Simulation summary

* Sc3Sb2Te (space group C2/m): r²SCAN-L density of states within about 0.2 eV of the Fermi level 0.417 states/eV per atom
* ScNiCu (space group I4mm), (110) surface, 11.3 Å film: r²SCAN density of states within about 0.2 eV of the Fermi level 0.657 states/eV per atom
* tetragonal BaIrNiSi₂ (space group I4̄m2, No. 119): PBEsol density of states within about 0.2 eV of the Fermi level 0.565 states/eV per atom, shear modulus (Hill average) 34.35 GPa, Young's modulus (Hill average) 88.51 GPa, elastic constant C11 140.4 GPa, elastic constant C12 35.53 GPa, elastic constant C13 61.75 GPa
* monoclinic In₈Sn₃ (space group C2/m, No. 12), (110) surface plane, 8.7 Å thin film: WC density of states within about 0.2 eV of the Fermi level 0.371 states/eV per atom
* tetragonal LaRuGe (space group P4/nmm, No. 129): r²SCAN+SOC density of states within about 0.2 eV of the Fermi level 0.757 states/eV per atom
* LaAu2ZnAl2 (space group P-3m1), (11-20) surface, 4.4 Å film: r²SCAN+SOC density of states within about 0.2 eV of the Fermi level 0.619 states/eV per atom
* tetragonal CoNi₂Zn (space group I4/mmm, No. 139), (100) surface plane, 3.5 Å thin film: HSE12 (remark: doubtful: the cells may be in different spin or electronic states, so their differences needn't come from the stated change) density of states within about 0.2 eV of the Fermi level 0.205 states/eV per atom, spin polarisation near the Fermi level 23.98 %, largest spin moment on one atom 2.283 μB
* rhombohedral BaSrPtSi (space group R3m, No. 160), (112̄0) surface plane, 6.4 Å thin film: PBEsol density of states within about 0.2 eV of the Fermi level 1.036 states/eV per atom
* tetragonal Ti₅Ni₃ (space group P4/mmm, No. 123), (110) surface plane, 6.3 Å thin film: HISS density of states within about 0.2 eV of the Fermi level 0.621 states/eV per atom
* Zr2S3 (space group C2/m): PBEsol density of states within about 0.2 eV of the Fermi level 0.446 states/eV per atom
* Sr₂PdIn₂, thin film exposing the (001) face, around 11 Å in thickness, indices relative to the ordered structure's axes: PBEsol density of states within about 0.2 eV of the Fermi level 0.760 states/eV per atom
* trigonal TiTaW (space group P3m1, No. 156): HSE06 density of states within about 0.2 eV of the Fermi level 0.708 states/eV per atom, mean Fermi velocity 4.275 10⁵ m/s